First-principles data

Within hybrid DFT (HSE06), Na3OBr (space group Pm-3m) is found to have a calculated minimum direct band gap of 3.38 eV.